## Rh2O3(II)-type Al2O3, point defect N_{O}, 8d site (0.15, 0.39, 0.4)
HSE06 results
remark: further charges may be stable
ε(3+/1+) − Ev: 1.04 eV
Ec − ε(3+/1+): 6.45 eV
ε(1+/0) − Ev: 1.76 eV
Ec − ε(1+/0): 5.73 eV
ε(0/1-) − Ev: 2.76 eV
Ec − ε(0/1-): 4.73 eV